{"compound": "hexagonal RuCu", "space_group": "P-6m2", "method": "r²SCAN", "ρλ perpendicular to the c-axis [10⁻¹⁶ Ω m²]": 4.219, "product of resistivity and electron mean free path along the c direction [10⁻¹⁶ Ω m²]": 6.268}
{"compound": "RhRu", "space_group": "P3m1", "system": "on the lattice of RhCu", "method": "GGA-PBEsol", "ρλ perpendicular to the c-axis [10⁻¹⁶ Ω m²]": 4.114, "product of resistivity and electron mean free path along the c direction [10⁻¹⁶ Ω m²]": 7.144}